Computed values

Q: What does PBE give for CsAu₂ (P6/mmm) (remark: doubtful)?
A: The average Fermi velocity is 9.355 10⁵ m/s.

Q: What does PBE give for SrSi (Cmcm) (on the lattice of CaSi) (remark: doubtful)?
A: The average Fermi velocity is 3.435 10⁵ m/s.

Q: What does r2SCAN+D3(BJ)-ATM give for Al₂Sn (Fm-3m) (using the Mg₂Sn cell parameters)?
A: The average Fermi velocity is 8.055 10⁵ m/s.

Q: What does r2SCAN give for B2 PdCu (Pm-3m) (under biaxial strain of +3% in the (110) plane, other dimensions fixed)?
A: The average Fermi velocity is 4.322 10⁵ m/s, the isotropically averaged Drude plasma energy is 5.706 eV, the ⟨ρλ⟩ (orientational average) is 10.83 10⁻¹⁶ Ω m², the strain-induced change in total energy is 26.09 meV/atom and the direction-averaged in-plane stress σip (positive for tension) is 9.720 GPa.